Within DFT-r2SCAN, neutral V<sub>Zn</sub> in Cd1 Mg2 O4 Zn1 [P-4m2] (32-atom host supercell) (remark: doubtful) is found to have a calculated widest gap near the Fermi level of 1.192 eV.

A (10-10)-oriented surface of As2 In6 N3 P1 [P31m] (d<sub>slab</sub> = 5.8 Å) was studied in DFT-HSE06, where its calculated smallest direct gap equals 1.333 eV.

Within DFT-PBEsol, Ba2 Eu1 O6 Re1 [Fm-3m] (remark: not the ground state) is found to have a density of states within about 0.2 eV of the Fermi level of 0.551 states/eV per atom, a spin polarisation near the Fermi level of 24.09 % and a largest spin moment on one atom of 6.259 μB.

Neutral V<sub>Cd</sub> in ordered Cd<sub>0.5</sub>Hg<sub>0.5</sub>Se [I-42d] (vs. pure elements, 32 atoms/cell) was studied in DFT-HSE06 (remark: doubtful: it includes the strain energy of another functional's geometry), where its formation energy equals 4.04 eV.

A (100)-oriented surface of Cu1 O1 S1 Sc1 [P4/nmm] (d<sub>slab</sub> = 10.8 Å) was studied in DFT (LDA) (remark: doubtful: the cells may differ in a second way, such as a distortion that only some of them made, so their differences needn't come from the stated change), where its electron affinity equals 2.93 eV.

Within DFT-HSE06, a (101)-oriented surface of Ni1 Pd1 Sn4 [P4/mmm] (d<sub>slab</sub> = 3.7 Å) (remark: doubtful) is found to have a work function of 4.26 eV.

A (110)-oriented surface of Al1 Ir1 Ru1 Ti1 [F-43m] (d<sub>slab</sub> = 6.4 Å) was studied in r²SCAN+SOC, where its surface energy equals 2.78 J/m².

A (10-10)-oriented surface of Ag1 Sc6 Te2 [P-62m] (d<sub>slab</sub> = 13.5 Å) was studied in DFT-HSE06, where its density of states within about 0.2 eV of the Fermi level equals 0.813 states/eV per atom.

Within MACE-MPA-0 (machine-learned potential), Ga2 Mn1 O8 W1 [Cmmm] is found to have a volume of 10.7 Å³ per atom.

Within DFT-r2SCAN, Hf1 S6 Zr2 [P-3m1] is found to have a lattice constant a of 4.703 Å and a lattice constant c of 9.142 Å.

Within DFT-PBEsol, ordered ScTe<sub>0.5</sub>Se<sub>0.5</sub> [R-3m] is found to have a density of states within about 0.2 eV of the Fermi level of 0.566 states/eV per atom, a mean Fermi velocity of 3.373 10⁵ m/s, a shear modulus (Hill average) of 37.28 GPa, a Young's modulus (Hill average) of 96.67 GPa, an elastic constant C11 of 124.2 GPa and an elastic constant C12 of 51.24 GPa.

A (100)-oriented surface of Hf2 Sn1 [I4/mcm] (d<sub>slab</sub> = 13.6 Å) was studied in DFT-r2SCAN (remark: doubtful), where its density of states within about 0.2 eV of the Fermi level equals 0.532 states/eV per atom.

Neutral V<sub>C</sub> (next to 2 Hf, 3 Nb and 1 W) in C4 Hf1 Nb4 W1 [P-1] (vs. pure elements, 30 atoms/cell) was studied in DFT-r2SCAN, where its formation energy equals 1.79 eV.

Within DFT-HSE06, neutral V<sub>Cd</sub> (site 2 of 2) in Cd2 Hg2 Pb1 Se5 [P1] (30-atom host supercell) is found to have a calculated widest gap near the Fermi level of 1.055 eV and a calculated gap between filled and empty levels of 0.136 eV.

Within PBEsol+DMFT, neutral V<sub>Co</sub> in Co1 Ni2 Zn1 [I4/mmm] (32-atom host supercell) is found to have a largest lasting moment of a d shell in the paramagnet of 1.336 μB and a largest instantaneous moment of a d shell of 1.715 μB.

Y<sub>Hf</sub> in As1 Hf1 P1 Zr1 [P-3m1] (1 of 8 replaced) was studied in PET-OMAD-S (machine-learned potential), where its substitution energy equals -0.35 eV.

Al3 La1 Pd1 Pt3 [P2/m] was studied in DFT-r2SCAN, where its volume equals 17.7 Å³ per atom.

A vanadium-on-Ti substitution (14-fold site) in Sn7 Ti10 [P-31m] (1 of 20 replaced) was studied in DFT-HSE06, where its substitution energy equals 0.52 eV.

A (010)-oriented surface of Al5 Ru6 Ti1 [Cmmm] (d<sub>slab</sub> = 6.3 Å) was studied in HISS, where its calculated band gap equals 0.00 eV.

Within DFT-HSE06, Cd4Se3Te [Pc] is found to have a calculated widest gap near the Fermi level of 1.424 eV and a calculated gap between filled and empty levels of 1.424 eV.

Neutral V<sub>Sn</sub> in Ni1 Pt1 Sc1 Sn1 [F-43m] (32-atom host supercell) was studied in DFT-PBEsol, where its density of states within about 0.4 eV of the Fermi level equals 0.588 states/eV per atom.

Within r²SCAN+rVV10, an isolated sheet of S1 Se1 Sn1 [C2/c] (2 ML) is found to have a hole mass (harmonic mean over directions) of 0.517 m_e.

Within optPBE-vdW, Al substituting for Pt (next to 2 Co and 10 Pt) in CoPt5 [P-62m] (1 in 30) is found to have a density of states within about 0.4 eV of the Fermi level of 1.374 states/eV per atom, a spin polarisation near the Fermi level of -32.46 % and a largest spin moment on one atom of 2.054 μB.

A (101)-oriented surface of Ge3 Ti4 V1 [I4/mcm] (d<sub>slab</sub> = 11.1 Å) was studied in DFT-r2SCAN, where its mean distance to the nearest neighbour equals 2.562 Å, its distance between the film's outermost nuclei equals 9.970 Å and its shortest distance between two atoms equals 2.400 Å.

Within PET-OMat-S (machine-learned potential), C<sub>B</sub> (next to 2 As and 2 Sb) in As2 B5 P2 Sb1 [Imm2] (1 of 25 replaced) is found to have a substitution energy of 1.75 eV.

Within SG4, tetragonal PbTiO3 [P4mm] (remark: doubtful: it relaxed to a cell whose proportions differ from the given one's by over 8%) is found to have a calculated widest gap near the Fermi level of 1.641 eV and a calculated gap between filled and empty levels of 1.641 eV.

Te<sub>Br</sub> (4-fold site) in Br3 Cs1 Li2 [P-4m2] (1 of 24 replaced) was studied in PET-OMat-S (machine-learned potential), where its substitution energy equals 3.04 eV.

Within DFT-PBEsol, a (11-20)-oriented surface of Ge2 Hf1 O6 Ti1 [R3m] (d<sub>slab</sub> = 5.6 Å) is found to have an ionization energy of 5.97 eV.

The (110) surface of Sn5As4P [I4/mmm] (11.3 Å film) was studied in PET-MAD-S 1.6 (machine-learned potential), where its surface energy equals 0.38 J/m².

Nb<sub>Ti</sub> in ordered Zr<sub>0.5</sub>Ti<sub>0.5</sub>B<sub>2</sub> [P6/mmm] (doped with 11.1% niobium) was studied in DFT-r2SCAN, where its density of states within about 0.4 eV of the Fermi level equals 0.141 states/eV per atom.

Within DFT-r2SCAN, Ta substituting for Y (site 2 of 2) in Y3Zn2Ga4 [C2/m] (1 in 9) is found to have a lattice constant a of 10.44 Å, a lattice constant b of 4.303 Å, a lattice constant c of 8.279 Å, a mean distance from the doped site to its 12 nearest neighbours of 2.960 Å and a change in volume per atom of -3.663 %.

Within DFT (LDA), the (110) surface of CsCl-type CsH [Pm-3m] (7.9 Å film) (remark: doubtful: it includes the strain energy of another functional's geometry) is found to have a surface energy of 0.25 J/m².